DFT results

Calculations on NaLiClBr (R3m, rhombohedral) (-0.75% axial strain in the [0001] direction) with GGA-PBE (remark: doubtful) yield a hole effective mass (harmonic mean over directions) of 1.049 mₑ.
With GFN1-xTB (tight binding), we obtain for HfSi$_{5}$N$_{8}$ (Pm, monoclinic) (biaxially strained by +1.2% in the (001) plane) a hole effective mass (harmonic mean over directions) of 2.333 mₑ, an E$_{strain}$ of 2.849 meV per atom and an average in-plane stress (tensile positive) of 3.125 GPa.
With GGA-PBEsol, we obtain for BaGe$_{2}$O$_{5}$ (P-1, triclinic) (remark: doubtful) a hole effective mass (harmonic mean over directions) of 2.494 mₑ.
With DFT-LDA, we obtain for hexagonal BN (-1% axial strain in the [11-20] direction) (remark: doubtful) a hole effective mass (harmonic mean over directions) of 0.912 mₑ.